At the DFT (r2SCAN) level, FeVF$_{6}$ (R-3) shows a maximum local magnetic moment of 3.96 Bohr magnetons and a J$_{s}$ of 0.35 T.